DFT results

AgP3O8 [C2/m, #12] by sX-LDA -> computed maximum bandgap in the neighbourhood of the Fermi energy 5.321 eV, computed E_gap (HOMO-LUMO) 5.321 eV
MgPb4S4Se [Cm, #8], I at the S position (I_{S}) (site 4 of 4), 1-in-12 replacement by rev-vdW-DF2 -> computed maximum bandgap in the neighbourhood of the Fermi energy 0.492 eV, computed E_gap (HOMO-LUMO) 0.000 eV
barium calcium zinc selenide (BaCa2ZnSe4) [Cmcm, #63], neutral Ca-on-Zn antisite defect (Ca_{Zn}), simulation box of 32 atoms by r2SCANh -> computed maximum bandgap in the neighbourhood of the Fermi energy 2.828 eV, computed E_gap (HOMO-LUMO) 2.828 eV
intermetallic NiAg2Zn5 [I4/mmm, #139], (100) surface, 8.0 Å thin film by PBEsol -> computed energy band gap 0.00 eV